Calculated properties

compound, space group, case, theory, remark, average volume per atom [Å3/atom]
Zn3Co, I4/mmm, -, hybrid DFT (HSE06), -, 12.7
CaCoAuSiGe, "P-4m2, No. 115", "(2,2) superlattice", DFT (r2SCAN), doubtful, 17.7